Simulation summary

When tetragonal Hf₄ZnSi (I422, no. 97) (under uniaxial strain of +2% in the [110] direction) is calculated with PET-OMAD-S (machine-learned potential), the ΔE vs. the undeformed cell is 3.214 meV per atom and the axial stress under uniaxial loading (tensile positive) is 2.747 GPa.

When hexagonal Pt₃In₂ (P6₃/mmc, no. 194) (under uniaxial strain of -1.5% in the [0001] direction) is calculated with rev-vdW-DF2 (remark: doubtful), the density of electronic states g(E) within roughly 0.4 eV on either side of the Fermi level is 0.200 states/eV per atom.

We ran PBE on Cd5ZnSSe5 (Cm) and found that its CBM effective mass is 0.07 m_e.

When CuCo2Ni (P-6m2) is calculated with WC (remark: doubtful: it includes the strain energy of another functional's geometry), the formation energy from the elements is 0.08 eV per atom.

When cubic SrCaHfAlO₆ (F-43m, no. 216) (biaxially strained by -4.5% in the (001) plane, cell otherwise fixed) is calculated with optB88-vdW, the calculated energy gap is 0.00 eV.

When Ba2HfO4 (I4/mmm) (-2% uniaxial strain along [001]) is calculated with PET-OMat-S (machine-learned potential), the volume per atom is 16.9 Å³/atom.

When tetragonal Ca₂ZrTiO₆ (P4/mmm, no. 123) (at p = 6 GPa) is calculated with SevenNet-l3i5 (machine-learned potential), the volume per atom is 12.7 Å³/atom.

We ran r²SCAN on rhombohedral CsO₃Cl (R3m, no. 160) and found that its elastic constant C33 is 21.57 GPa, its elastic constant C44 is 9.87 GPa, its Hill-averaged Poisson ratio is 0.273, its polycrystalline longitudinal sound velocity is 2.905 km/s, its speed of sound (shear waves, polycrystal) is 1.624 km/s and its Debye temperature from elastic constants is 199.6 K.